TaPd5 in C2/m, #12 by DFT-HSE06 -> density of states within about 0.4 eV of the Fermi level 0.369 states/eV per atom
MoWIrPt5 in Cm, #8, 2 + 2 superlattice by DFT-PBEsol -> density of states within about 0.4 eV of the Fermi level 0.805 states/eV per atom